cubic TiCoMoAl (#216), on the lattice of TiWMoAl by PBE -> avg. NN distance rNN 2.734 Å, mean distance d_avg of the 8 nearest atoms from the Co site 2.734 Å
YAgTi2O6 (I-42m), on the lattice of ScAgTi2O6 by r2SCAN -> avg. NN distance rNN 2.025 Å, mean distance d_avg of the 4 nearest atoms from the Y site 2.281 Å
ordered CdSe0.5Te0.5, 2D sheet by rev-vdW-DF2 -> avg. NN distance rNN 2.825 Å, height difference Δz between the highest and lowest atoms 9.856 Å, cell length a 4.050 Å, avg. 1NN shell distance (Cd site) 2.852 Å
orthorhombic ZrPbTe4 (#36), on the lattice of ZrGeTe4 by PBE+D3(BJ) -> avg. NN distance rNN 2.866 Å, mean distance d_avg of the 4 nearest atoms from the Pb site 2.914 Å
HfZr5N6 (Pmmm), +3.6% shear strain between [010] and [100] by PBEsol -> avg. NN distance rNN 2.262 Å, shortest Zr–neighbor distance in the first coordination shell 2.269 Å, longest center-to-vertex distance in the Zr coordination polyhedron 2.303 Å
tetragonal TiPtSiP (#129), on the lattice of ZrPtSiP by PBEsol -> avg. NN distance rNN 2.618 Å, mean distance d_avg of the 12 nearest atoms from the Ti site 2.897 Å
monoclinic Pt3In3Sn2 (#6), on the lattice of Pt3Cd3Sn2 by PBEsol -> avg. NN distance rNN 2.700 Å, avg. 1NN shell distance (In site) 3.020 Å
monoclinic Sc2InN3 (#12), +3.6% shear strain between [010] and [001] by PBEsol -> avg. NN distance rNN 2.223 Å, shortest Sc–neighbor distance in the first coordination shell 2.204 Å, longest center-to-vertex distance in the Sc coordination polyhedron 2.307 Å
AlVSe4, 2D sheet, +1.5% biaxial strain in its plane by PBEsol -> avg. NN distance rNN 2.484 Å, height difference Δz between the highest and lowest atoms 3.018 Å, shortest V–neighbor distance in the first coordination shell 2.479 Å, longest center-to-vertex distance in the V coordination polyhedron 2.480 Å
orthorhombic NaAlOSe (#25), on the lattice of AgAlOSe by PBE+D3(BJ) -> avg. NN distance rNN 2.243 Å, mean distance d_avg of the 4 nearest atoms from the Na site 2.969 Å
Sn2VSe6, 2D sheet, +3% biaxial strain in its plane by PBE -> avg. NN distance rNN 2.617 Å, height difference Δz between the highest and lowest atoms 3.211 Å, shortest Se–neighbor distance in the first coordination shell 2.504 Å, longest center-to-vertex distance in the Se coordination polyhedron 2.833 Å
WMoTe4 (P21/m), +3% shear strain between [100] and [010] by PBE+D3(BJ) -> avg. NN distance rNN 2.732 Å, shortest W–neighbor distance in the first coordination shell 2.714 Å, longest center-to-vertex distance in the W coordination polyhedron 2.896 Å
BiCl3, 2D sheet, -1.6% uniaxial strain in its plane, at right angles to a shortest lattice vector by PBE -> avg. NN distance rNN 2.749 Å, height difference Δz between the highest and lowest atoms 3.142 Å, shortest Cl–neighbor distance in the first coordination shell 2.747 Å, longest center-to-vertex distance in the Cl coordination polyhedron 2.752 Å, in-plane strain perpendicular to the loading direction 0.972 %
HfSn2GeO8 (Cmm2), +3% uniaxial strain along [100], other dimensions held by LDA -> avg. NN distance rNN 1.983 Å, shortest Ge–neighbor distance in the first coordination shell 1.901 Å, longest center-to-vertex distance in the Ge coordination polyhedron 1.966 Å
monoclinic CuGaW2O8 (#3), +1.5% biaxial strain in the (010) plane, other dimensions held by PBE -> avg. NN distance rNN 1.913 Å, shortest Ga–neighbor distance in the first coordination shell 2.011 Å, longest center-to-vertex distance in the Ga coordination polyhedron 2.096 Å
tetragonal BaSrHf2O6 (#123), on the lattice of BaSrTi2O6 by PBEsol -> avg. NN distance rNN 2.125 Å, mean distance d_avg of the 6 nearest atoms from the Hf site 1.971 Å